Simulation summary

[r2SCAN] TaBe2C2 in P-3m1: computed band gap = 0.00 eV
[r2SCAN+U] MoPb2O4 in #7: density = 8.15 g/cm³, energy above competing phases = 50 meV/atom